crystal & space group & case & method & remark & result \\
\hline
Br adatom on Mo(110) precovered with 6.2 I atoms per nm² & - & 1.12 nm² cell & rev-vdW-DF2 & - & q_ads (Bader) -0.50 e; work function change upon adsorption, ΔΦ -0.01 eV; ω_max of the adsorbate (harmonic) 160 cm-1 \\
reaction Ru(EtCp)2* + H* → Ru(EtCp)* + EtCpH* on Ru(0001) precovered with 5.0 H per nm² & - & 1.59 nm² cell, EtCpH: 1-ethylcyclopentadiene & RPBE//rev-vdW-DF2 & the search may have missed a lower arrangement of the layer; the clean surface's value is doubtful; only an estimate, as no saddle converged; the clean surface's cell may differ in width; it binds differently on the clean surface & transition-state energy relative to that on the clean surface, both referenced to the gas phase 0.44 eV \\
dissociative attachment process e + NbI₅ → I + NbI₄⁻ in the gas phase & - & - & ωB97M-V//ωB97X-D3(BJ) & not checked against measurements; far from the other functionals & reaction threshold energy from thermochemistry at 0 K -2.17 eV \\
isolated neutral He–Ta atom pair & - & lowest electronic state found, relative to the separate atoms & scalar-relativistic r²SCAN & not checked against measurements; lacks spin-orbit coupling, which matters here & E_int at R = 2 Å 0.427 eV; E_int at R = 2.2 Å 0.310 eV; E_int at R = 2.4 Å 0.229 eV; E_int at R = 2.6 Å 0.167 eV; E_int at R = 2.8 Å 0.119 eV; E_int at R = 3 Å 0.083 eV \\
AlCl₃(ads) → AlCl₂(ads) + Cl(ads) on Al₃Sc(111) with mixed Al/Sc termination & - & - & harmonic transition-state theory on rev-vdW-DF2 & this method missed its lab check on barriers & log₁₀ of the forward rate constant kf (s⁻¹) at 200 °C 11.8; log₁₀ of the forward rate constant kf (s⁻¹) at 300 °C 11.9; log₁₀ of the forward rate constant kf (s⁻¹) at 400 °C 12.0; log₁₀(k_−1/s⁻¹), reverse step, per site with θ = 1 for each reacting adsorbate, T = 300 °C 9.8; common logarithm of the reaction probability per molecule striking the surface from the gas at 300 °C 0.0 \\
rutile TiO₂ supercell (8 formula units) with 1 Al and 1 Ta substituting for Ti atoms & - & lowest arrangement found, stress-free, space group Cm, the ideal rutile cell's axes a ≤ b & DFT (PBEsol) & the same calculation in r2SCAN+rVV10 missed its lab check; the cell is polar, so this may be a frozen ferroelectric's response; undoped rutile TiO2 comes out much too soft & soft-mode frequency along the a axis 52 cm-1; ω_soft (E ∥ b) 52 cm-1; soft-mode frequency along the c axis 111 cm-1; soft-mode share of the a-axis lattice permittivity 0.10; ratio of the soft-mode dielectric strength to the ionic permittivity along b 0.10; fractional soft-mode contribution to ε_ion along c 0.17 \\
bare TiN(100) & - & Cl atom (bonded to Ti of the surface) of reacted Si(nPr)Cl3 (split into C3H7Cl2Si (on Ti) and Cl (on Ti)), coverage 0.86 per nm² & RPBE ΔSCF on r²SCAN+rVV10 geometries & not checked against measurements; other products may be lower & core-level Cl 2p3/2 binding-energy shift (relative to Cl bonded to Si in gaseous Si(nPr)Cl3, after adding the adsorbate-free surface's work function) -5.35 eV \\
amorphous oxide with a metal composition of In:Ga:Zn = 2:2:1 & - & O atom (bonded to 2 In and 2 Ga; 3.33 Å from the defect) at interstitial H (charge -1; as a hydroxyl; nearest metals Ga at 2.4 Å, Zn at 2.6 Å, Zn at 2.6 Å, In at 2.8 Å and Ga at 2.9 Å) & LAK on r²SCAN geometries & such values missed their lab check; a learned potential made the glass; it may ionize in a larger cell; metals trap two of the electrons, and in HSE06 such forms are almost never as stable as charge +1 & ¹⁷O QCC (C_Q) -2.10 MHz \\
interstitial hydrogen in low-density amorphous InGaZnO₄ (4.75 g/cm³) & - & 168-atom sample no. 6 & r²SCAN + transition-state theory & a learned potential made the glass; the activation energy is too high, to judge by measurements & Ea of defect diffusion in charge state +1, 100–400 °C 1.43 eV; base-10 logarithm of the diffusivity prefactor D0 in cm²/s in the +1 charge state, 100–400 °C -1.6 \\
dissociative electron attachment to gas-phase SnF₄ yielding F⁻ and SnF₃ & - & - & B2GP-PLYP-D3(BJ)//ωB97X-D3(BJ) & not checked against measurements & reaction threshold energy from thermochemistry at 0 K 1.14 eV \\
reaction Al(Me-amd)* → Al* + Me-amd* on Al-terminated θ-CuAl2(001) precovered with 10.9 Al per nm² & - & 1.46 nm² cell, Me-amd: N,N'-dimethylacetamidinate & rev-vdW-DF2 & this method puts whole depositions too far uphill; the surface itself rearranges; an adsorbed state may be short-lived & reaction energy for separately adsorbed reactants and products -0.15 eV \\
β-Si3N4 & P63/m & vacancy of Si, charge -2, on the N site with 3 Si at 1.73 Å & r2SCAN meta-GGA & - & Bader partial charge q on one nitrogen atom lying 4.9 Å from the defect center -2.32 e \\
tungsten monocarbide & No. 187 & freestanding 1.28 nm (0001) film, 9 atomic layers, both faces W-terminated, 300 K, current along [11-20] & PBEsol + non-self-consistent spin-orbit coupling on rescaled r²SCAN geometries & not checked against measurements & width-normalised ballistic conductance for a chemical potential shift of -0.2 eV 7.71 G₀/nm; width-normalised ballistic conductance for a chemical potential shift of -0.1 eV 7.44 G₀/nm; width-normalised ballistic conductance for a chemical potential shift of +0.1 eV 7.33 G₀/nm; width-normalised ballistic conductance for a chemical potential shift of +0.2 eV 7.09 G₀/nm \\
amorphous oxide of In and Ga in the atomic ratio 1:1 & - & Ga atom (bonded to 4 O; 3.53 Å from the defect) at an O vacancy holding one H (charge +1; as H on metal; the missing O was bonded to 1 In and 2 Ga; nearest metals Ga at 1.8 Å, Ga at 2.2 Å, In at 2.5 Å, Ga at 2.8 Å and In at 3.6 Å) & HSE06 on r²SCAN geometries & such values missed their lab check; a learned potential made the glass & gallium-71 quadrupolar coupling C_Q 16.8 MHz \\
[Al(C₃H₅O₃)(H₂O)₄]²⁺(aq) & - & octahedral, singlet, ligand bound by 1 alcohol OH and 1 carboxyl O, protonated at coordinated alcohol O; ligand, in any protonation state: L-lactate & ωB97M-V/SMD//B3LYP-D4 with no outer waters & - & partial charge on Al from IAO population analysis 1.54 e; intrinsic atomic orbital charge on the L-lactate ligand -0.46 e; ⟨q_IAO⟩ of the H₂O ligands 0.23 e; most positive IAO partial charge among the hydrogen atoms 0.462 e \\
CH₃C(CH)CH₂(ads) → CH₃C(CH)CH(ads) + H(ads) on IrAl(110) with mixed Al/Ir termination & - & - & optB88-vdW//rev-vdW-DF2 & the same calculation in rev-vdW-DF2 missed its lab check & activation barrier relative to the adsorbed reactant 0.52 eV \\
gaseous GaF2Cl & - & name: chlorodifluorogallium & ωB97X-D3(BJ) & - & ZPE 0.150 eV \\
amorphous SiO₂ surface with an OH density of 4.1 nm⁻² & - & reaction O-H* + HfCp2Cl2 → O-Hf(C5H5)Cl2* + CpH (HfCp2Cl2 = dichlorobis(cyclopentadienyl)hafnium) at a full inhibitor layer of (dimethylamino)trimethylsilane (bound by SiMe3(NMe2) + H* → SiC3H9* + C2H7N; 2.8 per nm²), 1.45 nm² cell & rev-vdW-DF2//r²SCAN+rVV10 & not checked against measurements; a higher saddle may lie on the way; a spectator ligand has slipped on or left its metal; one patch of a glass that a learned potential made; the slab has a lower form & transition-state level, with the zero of energy at the separated reactants 3.41 eV; Ea from the adsorbed state 3.97 eV; ΔETS = ETS(with inhibitor) − ETS(without inhibitor), best site on each surface 3.20 eV \\
self-supporting (101)-cut sheet of orthorhombic HfO₂ (polar space group Pmn2_1, No. 31) made up of 6 layers of cations & - & indexed on a 3.4 × 5.1 × 3.8 Å cell, bare, faces named by its polarization as cut & one-shot HSE06 on r²SCAN+rVV10 orbitals and geometries & not checked against measurements & E(parent bulk) − E(monoclinic P21/c bulk) 136.2 meV per cation \\
the aqueous cleavage of the Si-O bond of SiF3-OSiH3 (a cluster model of SiO2) by water (helped by NH3) & - & 3 further explicit waters, etchant at 1 mol/L, associative path & ωB97M-V/C-PCM//B3LYP-D4 & this method missed its lab check; the change with temperature is unreliable & log10 of the Eyring rate constant per bond (s⁻¹) at 80 °C and 1 M etchant 2.3 \\
amorphous phosphosilicate with a 1:8 phosphorus-to-silicon atom ratio (represented by Si₃₂P₄O₇₄) & - & reaction P-O + HF → P-F + H-O of one molecule with one P-O bond, at one 1.59 Å bond picked for a low product, with the attacked P bonded to 4 O, and the leaving O to 2 P at an angle of 132° to the bond & rev-vdW-DF2 on r²SCAN+rVV10 geometries & barely checked against measurements; the glass is a bond-switching model; other bonds change too; probably about 0.2 eV too low, to judge by coupled cluster on molecules; the highest of 2 saddles; the H passes by way of another atom; a higher saddle may lie on the way & reaction barrier measured from the free molecule and the empty glass 1.00 eV; activation energy Ea from the lowest-energy pre-reaction state at the bond 1.65 eV \\
Bi at the coincidence interface of Cu(111) with Al-terminated α-Al2O3(0001) & - & most stable site, one solute atom per 0.72 nm², matched at 13:4 surface cells, rotated by 13.9°, Al2O3 strained by -4.2% and -4.2% & r2SCAN meta-GGA & an idealized interface, with no sites tried inside the Al2O3 & nearest Cu neighbour distance from the Bi solute 2.69 angstrom; nearest O neighbour distance from the Bi solute 3.27 angstrom; nearest Al neighbour distance from the Bi solute 3.46 angstrom; Bader charge of the bismuth solute 0.29 e; Voronoi atomic volume of segregated Bi 16.5 Å³ \\
hydroxylated m-ZrO₂(1̄11) with 4.5 × 10¹⁴ bridging OH/cm² & - & reaction O-[C4H12NSi]* + Hf(NMe2)4 → O-Hf(NMe2)3* + [C4H12NSi]NMe2* (Hf(NMe2)4 = tetrakis(dimethylamido)hafnium) at a full inhibitor layer of bis(dimethylamino)dimethylsilane (bound by SiMe2(NMe2)2 + H* → SiC4H12N* + C2H7N; 2.3 per nm²), 1.33 nm² cell, gas at 10 Pa & transition-state theory on r²SCAN+rVV10 & not checked against measurements; from a constrained structure, not a true saddle; the final products' energy is unknown; the reference layer relaxed to a lower form; with estimated vibrations & log10(net TOF / s⁻¹) at 150 °C, without competing reactions -48.2; log10(net TOF / s⁻¹) at 250 °C, without competing reactions -40.5; log10(net TOF / s⁻¹) at 350 °C, without competing reactions -35.3 \\
TaN & P-62m & Cl migration by the interstitial mechanism, at rest Cl takes a site of N and pushes that atom out, in the fastest direction, nearly isotropic, under 1 bar of Cl2, as if the solution stayed dilute and no compound formed & RPBE + harmonic transition-state theory on rescaled r²SCAN geometries and vibrations & not checked against measurements; the small cell strains the interstitial, raising its energy; the small cell strains the saddle, raising its energy; one saddle of the network is mostly a move of host atoms, with an assumed prefactor; a lower path may have been missed & log10 permeability in atoms/(m·s) at 100 °C -124.7; log10 permeability in atoms/(m·s) at 400 °C -61.1; log10 permeability in atoms/(m·s) at 800 °C -31.6 \\
an adatom of Sc on free-standing monolayer 2H-WS2 & - & - & rev-vdW-DF2 & not checked against measurements & formation energy of the neutral defect relative to hcp Sc 2.26 eV \\
gaseous SnFCl3 & - & name: trichlorofluorotin & r²SCAN-D4//ωB97X-D3(BJ) & not checked against measurements & ionization energy without geometry relaxation 11.57 eV; ionization energy (adiabatic) 11.30 eV; electron affinity (vertical) 1.33 eV; AEA 2.64 eV; anion vertical electron detachment energy (VEDE) 3.60 eV \\
InGaZnO4 (R3m) with Ge on 25% of the Ga sites (3.1×10²¹ cm⁻³) & - & crystal with Ga and Zn in separate layers, periodic array of neutral dopants, at the undoped r2SCAN lattice, no spin-orbit coupling & LAK on r²SCAN geometries & not checked against measurements & free electrons per dopant 1 \\
the aqueous oxidation of the Ga-P bond of Ga(OH)2(H2O)-PH2 (a cluster model of GaP) by H2O2 with H3O⁺ & - & 3 further explicit waters, etchant at 1 mol/L, its parts already together, multistep oxidation & r²SCAN-D4/SMD//B3LYP-D4 & this method missed its lab check; the change with temperature is unreliable; the metal has fewer neighbors than in many solids, so may react far more easily than its film; the metal may hold too few waters; ωB97M-V's barriers on metals are below measured ones & log10 of the Eyring rate constant per bond (s⁻¹) at 80 °C and 1 M preassociated etchant 5.0 \\
the gas-phase dissociation InMe(NMe2)2⁻ → In(NMe2)2 + CH3⁻ & - & - & ωB97M-V//ωB97X-D3(BJ) & not checked against measurements & reaction energy for dissociation at 0 K 3.21 eV \\
diamond cubic elemental silicon & No. 227 & Tc at a substitutional site, charge +1, spin 1, about Td symmetry, nucleus: Tc with 4 Si at 2.41 to 2.42 Å, part of the defect and with the most spin & HSE06 hybrid DFT & transition-metal guests' couplings missed their lab check; not fully relaxed; the orbital term is left out, and may be large & ⁹⁹Tc HFC tensor principal component closest to zero -154 MHz; principal value of A(⁹⁹Tc) second largest in magnitude -154 MHz; largest-magnitude principal value of the ⁹⁹Tc hyperfine tensor -154 MHz; core-polarization contribution to the ⁹⁹Tc isotropic hyperfine coupling -70.7 MHz \\
HfSiO4 & I41/amd & vacancy of Hf next to a vacancy of O, charge -3, spin 1/2, about Cs symmetry, nucleus: O with 1 Si at 1.63 Å and 2 Hf at 2.12 to 2.26 Å, 1.63 Å from the atom with the most spin, mean of 2 alike & HSE06 hybrid DFT & - & oxygen-17 hyperfine interaction tensor eigenvalue closest to zero -28.3 MHz; principal component of A(¹⁷O) with the second-largest magnitude -28.9 MHz; principal component of A(¹⁷O) with the largest absolute value -58.2 MHz; A_iso^core(¹⁷O) 7.34 MHz \\
the I2 stacking fault on (0001) in a random wurtzite Ga0.833Sc0.167N alloy & - & without segregation & PBEsol on r²SCAN geometries & the same calculation in r2SCAN missed its lab check & γSF 128 mJ/m² \\